With r²SCAN+rVV10, we obtain for AlAcBaTe4 [P21/m, #11] a Te 5s electron count per atom (filled states) of 1.7, an occupied Te 5s band centre relative to the VBM of -10.68 eV, a Te 5p electron count per atom (filled states) of 4.7 and an occupied Te 5p band centre relative to the VBM of -2.14 eV.
With r²SCAN+U, we obtain for Fe2O5Te [P21/c, #14] an O 2p electron count per atom (filled states) of 5.1 and an occupied O 2p band centre relative to the VBM of -2.93 eV.
Calculations on Ti3HfAs2P2 [P3m1, #156] with DFT (r2SCAN) yield a Hf 5d electron count per atom (filled states) of 3.2, a Ti 3d electron count per atom (filled states) of 3.0, a titanium 3d band centre (filled states only, Fermi level at zero) of -2.55 eV, an As 4s electron count per atom (filled states) of 1.6, an arsenic 4s band centre (filled states only, Fermi level at zero) of -11.37 eV and an As 4p electron count per atom (filled states) of 3.8.
With r²SCAN+rVV10, we obtain for BiSn4TeSe2 [P2/m] a Sn 5p electron count per atom (filled states) of 2.0, a Te 5s electron count per atom (filled states) of 1.8, a tellurium 5s band centre (filled states only, Fermi level at zero) of -11.47 eV, a Te 5p electron count per atom (filled states) of 4.3, a tellurium 5p band centre (filled states only, Fermi level at zero) of -2.98 eV and a Se 4p electron count per atom (filled states) of 4.4.
Calculations on Hf3Mo2Pd [Cmmm] with DFT (r2SCAN) yield a Hf 5d electron count per atom (filled states) of 2.9, a hafnium 5d band centre (filled states only, Fermi level at zero) of -1.91 eV, a Mo 4d electron count per atom (filled states) of 5.5, a molybdenum 4d band centre (filled states only, Fermi level at zero) of -1.47 eV, a Pd 4d electron count per atom (filled states) of 9.1 and a palladium 4d band centre (filled states only, Fermi level at zero) of -3.85 eV.
Calculations on PtPdY2Sb2 [Pm, #6] with DFT (r2SCAN) yield an Y 4d electron count per atom (filled states) of 2.1, an occupied Y 4d band centre relative to the VBM of -2.97 eV, a Pd 4d electron count per atom (filled states) of 9.3, an occupied Pd 4d band centre relative to the VBM of -3.81 eV, a Pt 5d electron count per atom (filled states) of 9.0 and an occupied Pt 5d band centre relative to the VBM of -3.86 eV.
With r²SCAN+rVV10, we obtain for CsKCuSb [Cmcm] a Cs 5p electron count per atom (filled states) of 6.0, an occupied Cs 5p band centre relative to the VBM of -10.11 eV, a K 3p electron count per atom (filled states) of 6.0, an occupied K 3p band centre relative to the VBM of -15.06 eV, a Cu 3d electron count per atom (filled states) of 9.9 and an occupied Cu 3d band centre relative to the VBM of -2.21 eV.
With DFT (r2SCAN), we obtain for ZnAu2Sr2 [C2/m, #12] an Au 5d electron count per atom (filled states) of 9.8, a gold 5d band centre (filled states only, Fermi level at zero) of -4.75 eV, a Zn 3d electron count per atom (filled states) of 10 and a zinc 3d band centre (filled states only, Fermi level at zero) of -7.59 eV.
Calculations on IrRuBiBa3O9 [Cc, #9] with DFT (r2SCAN) yield a Ru 4d electron count per atom (filled states) of 5.6, an occupied Ru 4d band centre relative to the VBM of -4.81 eV, an Ir 5d electron count per atom (filled states) of 6.6, an occupied Ir 5d band centre relative to the VBM of -3.62 eV, an O 2p electron count per atom (filled states) of 5.0 and an occupied O 2p band centre relative to the VBM of -3.54 eV.
Calculations on FeRu2(CO)6Cl6·8H2O [P-1, #2] with r²SCAN+U+rVV10 yield a C 2p electron count per atom (filled states) of 2.0, an occupied C 2p band centre relative to the VBM of -7.53 eV, an O 2p electron count per atom (filled states) of 4.7, an occupied O 2p band centre relative to the VBM of -6.52 eV, a Cl 3p electron count per atom (filled states) of 5.5 and an occupied Cl 3p band centre relative to the VBM of -2.97 eV.
With DFT (r2SCAN), we obtain for CuEuTeF [P4/nmm, #129] a Te 5s electron count per atom (filled states) of 1.7, an occupied Te 5s band centre relative to the VBM of -12.64 eV, a Te 5p electron count per atom (filled states) of 4.7, an occupied Te 5p band centre relative to the VBM of -4.19 eV, a F 2p electron count per atom (filled states) of 5.5 and an occupied F 2p band centre relative to the VBM of -7.40 eV.
Calculations on RhY4Sb [P21/m, #11] with DFT (r2SCAN) yield an Y 4d electron count per atom (filled states) of 2.0, an yttrium 4d band centre (filled states only, Fermi level at zero) of -1.70 eV, a Rh 4d electron count per atom (filled states) of 8.4, a rhodium 4d band centre (filled states only, Fermi level at zero) of -2.65 eV, a Sb 5s electron count per atom (filled states) of 1.5 and an antimony 5s band centre (filled states only, Fermi level at zero) of -9.75 eV.
With DFT (r2SCAN), we obtain for RaSiH6 [R-3m, #166] a Si 3p electron count per atom (filled states) of 2.7, an occupied Si 3p band centre relative to the VBM of -3.80 eV, a H 1s electron count per atom (filled states) of 1.3 and an occupied H 1s band centre relative to the VBM of -2.75 eV.
Calculations on TaCsSiS5 [P-1, #2] with r²SCAN+rVV10 yield a Cs 5p electron count per atom (filled states) of 6.0, an occupied Cs 5p band centre relative to the VBM of -7.16 eV, a Ta 5d electron count per atom (filled states) of 3.5, a Si 3p electron count per atom (filled states) of 2.2, a S 3p electron count per atom (filled states) of 4.6 and an occupied S 3p band centre relative to the VBM of -2.12 eV.
Calculations on LiK2GeBr5 [Cmc21, #36] with r²SCAN+rVV10 yield a K 3p electron count per atom (filled states) of 6.0, an occupied K 3p band centre relative to the VBM of -12.46 eV, a Ge 4s electron count per atom (filled states) of 2.0, an occupied Ge 4s band centre relative to the VBM of -6.06 eV, a Ge 4p electron count per atom (filled states) of 1.6 and a Br 4p electron count per atom (filled states) of 5.6.
Calculations on Hf2V2O12S [Cc, #9] with DFT (r2SCAN) yield an O 2p electron count per atom (filled states) of 4.8 and an occupied O 2p band centre relative to the VBM of -2.26 eV.
With DFT (r2SCAN), we obtain for PdCo2Ge2 [P4/mbm, #127] a Ge 4p electron count per atom (filled states) of 2.9 and a germanium 4p band centre (filled states only, Fermi level at zero) of -4.57 eV.
Calculations on Y8CTe3Se3 [R-3m, #166] with r²SCAN+rVV10 yield an Y 4d electron count per atom (filled states) of 2.2, a C 2p electron count per atom (filled states) of 3.3, a carbon 2p band centre (filled states only, Fermi level at zero) of -2.64 eV, a Te 5s electron count per atom (filled states) of 1.6, a tellurium 5s band centre (filled states only, Fermi level at zero) of -12.56 eV and a Te 5p electron count per atom (filled states) of 4.5.
Calculations on In6MoO12 [R-3] with DFT (r2SCAN) yield an O 2p electron count per atom (filled states) of 4.9 and an occupied O 2p band centre relative to the VBM of -1.98 eV.
With r²SCAN+rVV10, we obtain for Rb3Dy2YS6 [C2/m] a Rb 4p electron count per atom (filled states) of 6.0, an occupied Rb 4p band centre relative to the VBM of -10.13 eV, a Dy 5d electron count per atom (filled states) of 1.8, an Y 4d electron count per atom (filled states) of 1.7, a S 3p electron count per atom (filled states) of 4.9 and an occupied S 3p band centre relative to the VBM of -1.42 eV.
With DFT (r2SCAN), we obtain for In3Pt4Sr2Ge [P-4m2, #115] a Pt 5d electron count per atom (filled states) of 9.2, a platinum 5d band centre (filled states only, Fermi level at zero) of -3.17 eV, an In 5s electron count per atom (filled states) of 1.3, an indium 5s band centre (filled states only, Fermi level at zero) of -5.93 eV, an In 5p electron count per atom (filled states) of 2.2 and an indium 5p band centre (filled states only, Fermi level at zero) of -3.11 eV.
With DFT (r2SCAN), we obtain for AgPd12Ti3 [P4/mmm, #123] a Ti 3d electron count per atom (filled states) of 2.6, a titanium 3d band centre (filled states only, Fermi level at zero) of -2.56 eV, a Pd 4d electron count per atom (filled states) of 9.3, a palladium 4d band centre (filled states only, Fermi level at zero) of -2.94 eV, an Ag 4d electron count per atom (filled states) of 9.8 and a silver 4d band centre (filled states only, Fermi level at zero) of -4.21 eV.
Calculations on ilmenite-type CdGeO3 with DFT (r2SCAN) yield a Cd 4d electron count per atom (filled states) of 9.9, an occupied Cd 4d band centre relative to the VBM of -6.13 eV, a Ge 4s electron count per atom (filled states) of 0.6, an occupied Ge 4s band centre relative to the VBM of -7.16 eV, a Ge 4p electron count per atom (filled states) of 0.9 and an occupied Ge 4p band centre relative to the VBM of -4.02 eV.
With DFT (r2SCAN), we obtain for Ir4NiLa2P3 [P-4m2, #115] an Ir 5d electron count per atom (filled states) of 7.9, an iridium 5d band centre (filled states only, Fermi level at zero) of -3.58 eV, a P 3p electron count per atom (filled states) of 3.5 and a phosphorus 3p band centre (filled states only, Fermi level at zero) of -5.28 eV.